r²SCAN on r²SCAN+rVV10 geometries gives an isolated slab with 8 metal-atom layers built from bulk P42/nmc ZrO2 in the (100) orientation (planes indexed using lattice constants 3.6, 3.6, 5.2 Å, surface oxygen replaced by NH, 3 on each face of the 37 Å² cell) (remark: not checked against measurements) a ΔE_bulk of the parent phase relative to the m-phase (P21/c) of 79.8 meV per cation.
PBEsol on r²SCAN+rVV10 geometries predicts that an unsupported (101) nanosheet comprising 6 cationic layers of orthorhombic Pca21-HfO2 (without surface passivation, polar axis along [001]) (remark: not checked against measurements) has a ΔE_bulk of the parent phase relative to the m-phase (P21/c) of 60.0 meV per cation.
r²SCAN on r²SCAN+rVV10 geometries gives a free-standing (110) film of 8 cation layers cut from tetragonal (P42/nmc) Hf0.5Zr0.5O2 (indexed on a 3.6 × 3.6 × 5.2 Å cell, Hf and Zr in alternate planes, with 2 H2O taken up on each face per 26 Å² cell) (remark: not checked against measurements) a ΔE_bulk of the parent phase relative to the m-phase (P21/c) of 114.1 meV per cation.